Simulation summary

Q: What does RPBE//rev-vdW-DF2 give for the reaction 2 AlH3(N(CH3)3)(g) + 2 WOCl4(g) → W(s) + WO2Cl2(g) + 2 AlCl3(g) + 2 N(CH3)3(g) + 3 H2(g) (remark: this method missed its lab check, putting depositions too far uphill)?
A: The reaction energy (electronic) is -4.74 eV, the ΔG at 200 °C with each gas at 1 bar is -7.42 eV, the ΔG at 300 °C with each gas at 1 bar is -7.94 eV and the ΔG at 400 °C with each gas at 1 bar is -8.45 eV.

Task: estimate the r2SCAN on HSE06 geometries result for Al on Zr's site next to a vacancy of O in monoclinic ZrO2 (P21/c) (charge 0, spin 1/2, on the O site with 3 Zr at a mean 2.09 Å, about C1 symmetry, nucleus: O with 1 Al at 1.92 Å and 2 Zr at 2.04 to 2.07 Å, 3.7 Å from the atom with the most spin) (remark: in a test radical the isotropic part was over 25% off the all-electron value).
Answer: isotropic hyperfine interaction with the oxygen-17 nucleus -13.5 MHz and uniaxial hyperfine constant b of the oxygen-17 nucleus (A∥ = a + 2b) -2.49 MHz

Task: estimate the HSE06-D3(BJ)//r2SCAN+rVV10 result for the reaction Ge-H* + AlMe2(OiPr) → Ge-Me* + AlHMe(OiPr) (ligand's swap with surface hydrogen) on Ge(100)-(2×1), with one H on each dimer atom (1.28 nm² cell) (remark: not checked against measurements).
Answer: adsorption energy before reaction, E(adsorbed) − E(separated) -0.76 eV, energy of the separated products relative to the separated reactants 0.09 eV, pre-desorption reaction energy, from separated reactants to adsorbed products -0.59 eV and desorption energy of the gaseous product 0.69 eV

Task: estimate the PBEsol on HSE06 geometries result for a Zr–Y defect pair (Zr_{La}–Y_{La}) in hexagonal lanthana (No. 164) (charge 0, spin 1/2, about Cs symmetry, nucleus: La with 7 O at 2.38 to 2.68 Å, 4.0 Å from the atom with the most spin, mean of 2 alike) (remark: this charge is never the stable one).
Answer: net spin within the atom's Voronoi cell 0.008 electrons

Task: estimate the r²SCAN result for B on Si's site in MoSi2 (I4/mmm) (remark: not checked against measurements).
Answer: formation energy above that of the most favorable B site, at the Si-rich extreme where the formation energy of a native defect falls to zero 1.51 eV

Q: What does harmonic transition-state theory on rev-vdW-DF2 give for the reaction Ru(Me-amd)2(CO)2* → Ru(Me-amd)(CO)2* + Me-amd* on Al-terminated RuAl(100) precovered with 2.5 CH3 per nm² (1.61 nm² cell, Me-amd: N,N'-dimethylacetamidinate) (remark: this method missed its lab check on clean surfaces' barriers; the barrier may be far too high, as the path may not begin at the reactant's lowest pose; any barrier to entering the layer is left out; DFT didn't follow the whole path; may be too fast, as any rise to the separated fragments isn't counted)?
A: The log10(reaction probability per collision from the gas) at 300 °C, site blocking by the layer ignored is 0.0.

Task: estimate the HSE06 result for a H–vacancy defect pair (H_{i}–V_{O}) in m-hafnia (3-fold Hf-coordinated O site, mean distance 2.08 Å, total magnetic moment 1 μB for q = +2 and 0 μB for q = +1, metastable configuration for q = +2) (remark: one charge is never the lowest (negative U); the pair isn't bound at some charges; the host also self-traps holes; such barriers missed their lab check, and real ones can be far lower).
Answer: classical barrier to hole trapping by the defect in charge state +1, from configuration-coordinate curves 0.15 eV

Task: estimate the r²SCAN result for a Ga atom (with a share of the trapped electrons; neighbours O at 1.90, 1.93, 2.12 and 2.31 Å; nearest metal Ga at 2.70 Å; 1.53 Å from the defect) at an O vacancy (charge 0; the missing O was bonded to 1 In and 2 Ga; nearest metals Ga at 1.5 Å, Ga at 1.6 Å, In at 2.3 Å, Zn at 2.9 Å and Zn at 2.9 Å) in amorphous In-Ga-Zn oxide (In:Ga:Zn = 1:2:1) (remark: such values missed their lab check; a learned potential made the glass).
Answer: ⁷¹Ga QCC (C_Q) 24.5 MHz and EFG asymmetry parameter η 0.44

Q: What does DD-PBE0 on HSE06 geometries give for Cd on Ga's site next to F on N's site in wurtzite GaN (P63mc) (charge 0, spin 1/2, about C1 symmetry, nucleus: Ga with 3 N at 1.94 to 1.96 Å, with the most spin) (remark: this charge is never the stable one; the isotropic part lacks core polarization)?
A: The Fermi contact term for ⁶⁹Ga is 1572 MHz and the ⁶⁹Ga anisotropic hyperfine parameter b (A∥ = a + 2b) is 72.9 MHz.

Task: estimate the r2SCAN+rVV10 on rescaled rev-vdW-DF2 geometries result for outward diffusion of O at the Co/Si-terminated CoSi2(110) surface (the most weakly bound atom of an adsorbed layer of 4.9 O atoms/nm² (4 per cell), with the others left on the surface, from its most stable site up to 2.15 Å deep to that on the surface) (remark: not checked against measurements; a whole plane shifted sideways, so it may depend on the slab's size).
Answer: energy barrier for the entire pathway, neglecting zero-point vibrational energy 0.77 eV

Task: estimate the r²SCAN result for a Zn atom (neighbours O at 1.97, 1.98 and 2.01 Å; H at 1.64 Å; nearest metal Zn at 2.93 Å; 1.64 Å from the defect) at an O vacancy holding one H (charge -1; as H on metal; the missing O was bonded to 2 In and 2 Zn; nearest metals Zn at 1.8 Å, Zn at 2.0 Å, In at 2.3 Å, In at 2.7 Å and Zn at 3.4 Å) in non-crystalline In-Zn oxide of metal composition In:Zn = 1:5 (remark: not checked against measurements; a learned potential made the glass; it may ionize in a larger cell; metals trap two of the electrons, and in HSE06 such forms are almost never as stable as charge +1; without the cell's charged background, about 0.2 eV higher per unit of positive charge; with the core hole its sign may differ).
Answer: initial-state contribution to the Zn 1s binding energy shift from the average over Zn atoms in the defect-free film 0.42 eV and initial-state zinc 1s core-electron binding energy minus that of the same atom without the defect 0.59 eV

Task: estimate the HSE06 result for Zn replacing Si near the interface of an amorphous SiO2 layer on amorphous InGaZnO4 (0.8 Å into the amorphous SiO2 from interface 2, at a site bonded to 4 O, Fermi level at the VBM of amorphous InGaZnO4, against hcp Zn and Si) (remark: one site in one model; includes a wider rearrangement of the stack; not converged with the cell's size; a hybrid's energy for a metal is a doubtful reference; not checked against measurements).
Answer: defect formation energy E_f for q = 0 7.11 eV, defect formation energy E_f for q = -1 8.95 eV and defect formation energy E_f for q = -2 10.60 eV

Q: What does r2SCAN on r2SCAN+rVV10 geometries give for one Kr atom in Zr2Al2O7 glass (most stable site in a single supercell, center 1.58 Å from the nearest unperturbed host atom, shortest guest–host distance d(Kr–O) = 2.58 Å) (remark: not checked against measurements; a learned potential made the glass; bonds of the glass change)?
A: The E_sol (vs. free gas, < 0 if bound) is 3.15 eV.

Q: What does LAK ΔSCF on r2SCAN geometries give for an In atom (with a share of the trapped electrons; neighbours O at 2.12, 2.17 and 2.22 Å; H at 2.22 Å; nearest metal In at 2.92 Å; 1.65 Å from the defect) at an O vacancy holding one H (charge -1; as H on metal; the missing O was bonded to 3 In; nearest metals In at 1.7 Å, In at 1.7 Å, In at 2.2 Å, Zn at 3.1 Å and Zn at 3.3 Å) in a-InGaZnO4 (low density, 4.75 g/cc) (remark: not checked against measurements; a learned potential made the glass; it may ionize in a larger cell; metals trap two of the electrons, and in HSE06 such forms are almost never as stable as charge +1; without the cell's charged background, about 0.2 eV higher per unit of positive charge)?
A: The In 3d XPS binding energy shift vs. the mean over In atoms in the defect-free film is -0.76 eV.

Task: estimate the DD-r2SCAN result for a vacancy–Ga defect pair (V_{In}–Ga_{In}) in bixbyite indium(III) oxide (at In sites with 6 O neighbors (average 2.19 Å) and 6 O neighbors (average 2.19 Å), spin moment 1 μB in the -2 charge state and 0 μB in the -3 charge state, with the -3 charge state in a metastable structure) (remark: one charge is never the lowest (negative U); the host also self-traps holes; such values missed their lab check).
Answer: photoluminescence linewidth at 0 K for recombination of a valence-band hole with the defect in charge state -3 0.47 eV

Task: estimate the DD-PBE0 on HSE06 geometries result for a S–S defect pair (S_{O}–S_{O}) in wurtzite zinc oxide (charge +1, spin 1/2, about Cs symmetry, nucleus: Zn with 3 O at 1.93 to 1.94 Å and 1 S at 2.34 Å, 2.34 Å from the atom with the most spin, mean of 2 alike) (remark: this charge is never the stable one; the isotropic part lacks core polarization).
Answer: a_iso(⁶⁷Zn) -6.73 MHz and Zn-67 anisotropic HFCC A_dip (A∥ = A_iso + 2A_dip) 4.48 MHz

Task: estimate the RPBE//rev-vdW-DF2 result for Al(C2H5)2I* → Al(C2H5)I* + C2H5* on D0₂₃ ZrAl3(110) (Al-terminated) (remark: no saddle, as the path falls straight to the products; a reactant or product has no intact minimum; further bonds break past the saddle).
Answer: Ea,app along the proposed path (gas-phase reactant as reference) -0.65 eV

Task: estimate the CCSD(T)//ωB97X-D3(BJ) result for the gas-phase dissociative ionization e⁻ + GaMe3(OMe2) → GaMe3⁺ + Me2O + 2 e⁻ (remark: not checked against measurements).
Answer: minimum energy thermochemically required for the reaction at 0 K 9.25 eV

Task: estimate the r2SCAN+rVV10//rev-vdW-DF2 result for the reaction SiH3Cl* → SiH3* + Cl* on Si-terminated MnP-type RhSi(011) (axes b < a < c) precovered with 4.4 CH2CHCH2 per nm² (1.58 nm² cell) (remark: not checked against measurements; an adsorbed state may be short-lived; the layer rearranges into a higher form than its reference, and a lower one may exist).
Answer: reaction energy for separately adsorbed reactants and products -0.54 eV

Q: What does HSE06 on r2SCAN+rVV10 geometries give for polar orthorhombic (Pca21) Hf0.5Zr0.5O2 ((101) film at -1% biaxial strain, one quasi-random Hf16Zr16O64 cell, uniform polarization reversal through the tetragonal structure)?
A: The calculated E_gap (at the transition state) is 6.11 eV.

Q: What does r2SCAN with semicore states give for a Ga atom (bonded to 4 O at 1.83 to 1.89 Å) in amorphous Ga-Zn oxide (Ga:Zn = 5:1) (defect-free, quenched sample 6) (remark: such values missed their lab check; a learned potential made the glass)?
A: The ⁷¹Ga QCC (C_Q) is 29.7 MHz.

Task: estimate the result of a mean-field microkinetic model on rev-vdW-DF2 (worse than guessing on published processes) for thermal ALD of Pt on Pt(111) from Pt(MeCp)(CH3)3, then O2, then H2 (doses: 10 Pa for 2 s then 100 Pa for 10 s then 100 Pa for 10 s, with 5 s purges) (remark: this model missed its lab check; the model has no sink for the precursor's carbon, so any that stays limits growth; no growth of Pt, with solid C favoured; that may be false, as this functional puts deposition too far uphill).
Answer: net growth per cycle (GPC) of Pt at 100 °C 0.00 atoms/nm²

Q: What does r2SCAN+rVV10 give for a Pca2_1 Hf0.5Zr0.5O2 (111) slab in vacuum (5 cation layers) (polarization along c, alternating Hf and Zr planes, biaxially strained by -1.5%, passivated with 1 OH⁻ (positive face) and 1 H⁺ (negative face) per 44 Å² cell) (remark: not checked against measurements; the bare film is only metastable; sensitive to the arrangement of H)?
A: The Δ(E_vac − E_VBM) relative to the bare film (bulk VBM, mean of the two faces) is -0.64 eV.

Q: What does r2SCAN ΔSCF give for a Ga atom (neighbours O at 1.83, 1.86 and 1.89 Å; H at 1.63 Å; nearest metal Zn at 3.22 Å; 1.63 Å from the defect) at an O vacancy holding one H (charge -1; as H on metal; the missing O was bonded to 1 In, 1 Ga and 1 Zn; nearest metals Zn at 1.9 Å, Ga at 1.9 Å, In at 2.2 Å, Ga at 3.2 Å and In at 3.7 Å) in amorphous In-Ga-Zn oxide (In:Ga:Zn = 3:2:1) (remark: not checked against measurements; a learned potential made the glass; metals trap two of the electrons, and in HSE06 such forms are almost never as stable as charge +1; without the cell's charged background, about 0.2 eV higher per unit of positive charge)?
A: The Ga 2p XPS binding energy shift vs. the mean over Ga atoms in the defect-free film is 0.23 eV.